the (0 1 0) AuAlAsBr surface (Cc) (22.8-Å-thick slab) was studied in HSE06@PBE, where its ionisation energy equals 5.6 eV.